Calculations on Zr2Cu5Al (space group Pbam) with DFT (r2SCAN) yield an average Bader charge of Zr of 1.50 e, an average Bader charge of Cu of -0.90 e and an average Bader charge of Al of 1.52 e.
With DFT (r2SCAN), we obtain for Zn₅AuCa₆ (space group Cmmm) a ρλ along the worst axis of 14.8 ×10⁻¹⁶ Ω m².
Calculations on C11H11N9O3 (space group P-1) with r2SCAN+rVV10 yield a 2p orbital population per C atom (occupied states) of 2.4, an occupied C 2p band centre relative to the VBM of -5.64 eV, a 1s orbital population per H atom (occupied states) of 0.6, an occupied H 1s band centre relative to the VBM of -6.34 eV, a 2p orbital population per O atom (occupied states) of 4.7 and an occupied O 2p band centre relative to the VBM of -2.89 eV.
Calculations on InZnCuRh (space group F4̄3m) with DFT (r2SCAN) yield a nearest-neighbour bond length d(Cu–Zn) of 2.68 Å, a nearest-neighbour bond length d(Rh–In) of 2.68 Å and a nearest-neighbour bond length d(Rh–Zn) of 2.68 Å.
With DFT (r2SCAN), we obtain for Ta₄MgSe₈ (space group C2/m) a nearest-neighbour bond length d(Ta–Se) of 2.53 Å and a nearest-neighbour bond length d(Mg–Se) of 2.66 Å.
Calculations on C₆H₆CoNO₃P (space group P1̄) with r2SCAN+rVV10 yield an in-plane electron effective mass of 1.7 m_0, an electron DOS mass mde of 4.1 m_0, a NC (300 K) of 2.1e+20 cm⁻³, a separation between the lowest conduction band and the next one of the same spin of 0.31 eV, a hole mass of 15 m_0 and an intralayer hole effective mass of 10 m_0.
With r2SCAN shifted to the HSE06 gap, we obtain for MgCoIO6 (space group P312) an ordinary refractive index at 589 nm of 2.12 and a c-axis refractive index at 589 nm of 1.91.
With r2SCAN shifted to the HSE06 gap, we obtain for U₂CaSr₃N₆ (space group C2/m) a 589 nm refractive index for polarization 7° off the c-axis of 2.58, a refractive index for 589 nm light polarised at an angle of 6° to the b-axis of 2.65 and a refractive index n for 589 nm light polarised nearly normal to the b–c plane of 2.71.
With r2SCAN+rVV10, we obtain for Mn₂Se₃S (space group P3̄m1) a ρλ along the worst axis of 46.2 ×10⁻¹⁶ Ω m² and a spin polarization of the current of 84 %.
Calculations on Y6PdS4 (space group Cmcm) with DFT (r2SCAN) yield a 11 component of the elastic stiffness tensor in Voigt notation of 145 GPa, a 12 component of the elastic stiffness tensor in Voigt notation of 70.1 GPa, a 13 component of the elastic stiffness tensor in Voigt notation of 45.0 GPa, a 22 component of the elastic stiffness tensor in Voigt notation of 134 GPa, a 23 component of the elastic stiffness tensor in Voigt notation of 55.3 GPa and a 33 component of the elastic stiffness tensor in Voigt notation of 149 GPa.
With DFT (r2SCAN), we obtain for Sn₂FeSc₆ (space group P6̄2m) a total magnetic moment per atom of 0.12 μB/atom.
Calculations on TiTa5W4 (space group P4/mmm) with DFT (r2SCAN) yield an EFG tensor eigenvalue Vzz for Ti of 0.76 ×10²¹ V/m², an EFG asymmetry parameter η at the Ti site of 0.00, an absolute value of eQV_zz/h at the titanium nucleus of 4.52 MHz and a max. NQR freq. (Ti) of 0.968 MHz.